First-principles data

cubic molybdenum [Im-3m], niobium atoms randomly occupying molybdenum lattice sites, concentration of 6.0 per 100 host sites
functional: LDA on PBEsol geometries
N(EF): 0.53 states/(eV atom)

hydroxylated anatase TiO2(001) slab with 4.7 terminally bound OH per nm² of surface, N atom (in C6H16N2Ti; bonded to 2 C and Ti; one of 2 alike) of the adsorbed product of the step O-H* + O-Ti(NEtMe)3* → (O)2Ti(NEtMe)2* + HNEtMe (earlier: Ti(NEtMe)4 binds at O-H and loses NEtMe as HNEtMe), areal coverage of 0.78 per square nanometer
functional: HSE06 ΔSCF on r²SCAN+rVV10 geometries
remark: its lab check passed, but had no case like this; the real surface's full reconstruction is left out; the product may have lower forms
N 1s core ionization energy (relative to the vacuum level of the surface with no adsorbate, calibrated using one experimental peak): 403.16 eV